Calculated properties

compound; case; theory; remark; silicon 2p binding energy minus its average over the interior of the Si layer [eV]; Si 2p BE shift due to initial-state effects, relative to the average BE inside the Si [eV]; final-state contribution to the Si 2p core-level shift relative to the mean line inside the silicon [eV]
SiO2 on Si(001) (model 3); "Si atom (bonded to 4 O at 1.62 to 1.63 Å; 4.1 Å into the amorphous SiO2 from the interface) in a stack"; PBEsol ΔSCF on HSE06 geometries; "atoms' shifts narrowly missed their lab check; one small model of the interface; the frozen core made Si's shifts 12% too large in test molecules; includes this model's interface dipole"; 4.12; 1.81; 2.31